Compound & Symmetry & System & Theory & Result \\
\hline
rhombohedral Sn4Ni2Pd & R-3m, #166 & pressure: 12 GPa & PBEsol & min. optical phonon freq. at Γ (imag. as negative) 96.23 cm⁻¹ \\
tetragonal ZnRb2GeSe4 & I-42m, #121 & under biaxial strain of -3% in the (100) plane, other dimensions fixed & HSE06 & calculated lowest direct bandgap 3.064 eV \\
monoclinic ordered Si0.5Ge0.125Sn0.375 & P2, #3 & [001] axis strained by +2.4%, remaining dimensions unchanged & r2SCAN & density of states N(E) averaged over approximately EF ± 0.2 eV 0.016 states/eV per atom; E_strain 4.953 meV/atom; uniaxial stress σ (positive in tension) 2.560 GPa \\
tetragonal Pt2FeMg & P4/mmm, #123 & under biaxial strain of +1% in the (001) plane, other dimensions fixed & PBEsol & calculated band gap 0.00 eV \\
tetragonal ordered MgS0.2Se0.8 & I4/mmm, #139 & - & r2SCAN & static εr 18.1 \\
tetragonal Bi2Mg2NaRb & P4mm, #99 & - & PBEsol & min. optical phonon freq. at Γ (imag. as negative) 50.83 cm⁻¹; average lattice thermal conductivity at 300 K 1.284 W m-1 K-1; basal-plane (⊥ c) lattice thermal conductivity at T = 300 K 1.748 W m-1 K-1; lattice thermal conductivity κL along c at 300 K 0.356 W m-1 K-1; Tr(κL)/3 at 300 K with zero isotopic mass variance 1.297 W m-1 K-1 \\
tetragonal AuNiPt8 & P4/m, #83 & - & EAM (force field) & bulk elastic modulus 271 GPa \\
rhombohedral HfLaP2 & R-3m, #166 & - & PET-MAD-S 1.6 (machine-learned potential) & elastic constant C44 88.70 GPa; polycrystalline Poisson's ratio ν (Hill average) 0.228; polycrystalline P-wave velocity 5.087 km s⁻¹; aggregate shear-wave velocity VS 3.020 km s⁻¹; Debye characteristic temperature from elastic data 355.4 K \\